Computed values

| Compound | Case | Method | Remark | E(+2/+1) − EV, with EV of amorphous ZrO2 [eV] |
|---|---|---|---|---|
| extra O atom at an interstitial site near the amorphous ZrO2/amorphous Al2O3 interface | at a depth of 1.5 Å in amorphous Al2O3 from interface 1, first shell of 1 Al + 3 Zr for defect charge +2 and 3 Al + 1 Zr for -2 | TASK | one site in one model; a metastable level in HSE06; the glass itself may hold the carrier; the defect moves or rebonds away from this site; its depth differs with its charge; the same calculation in HSE06 missed its lab check | 0.84 |